Ga2IClBr4 (P1)
functional: PET-OMat-S+D3(BJ) (machine-learned potential)
min. optical phonon freq. at Γ (imag. as negative): 54.40 cm⁻¹

ordered In0.75Ga0.25Se (R3m)
functional: HSE06+D3(BJ)
min. optical phonon freq. at Γ (imag. as negative): 21.89 cm⁻¹

ordered Mg0.5Cd0.5Se0.5S0.5 (Pmm2), (001) in-plane biaxial strain of -0.75%
functional: PET-OMAD-S (machine-learned potential)
min. optical phonon freq. at Γ (imag. as negative): 32.66 cm⁻¹

C6Br4O6Ru2 (C2/m), external pressure of 0.5 GPa
functional: PET-OMat-S+D3(BJ) (machine-learned potential)
min. optical phonon freq. at Γ (imag. as negative): 32.14 cm⁻¹